Calculated properties

Ra2Si (space group Fm-3m), (110) surface, 11.4 Å film
functional: DFT-PBEsol
surface energy σ: 0.45 J/m^2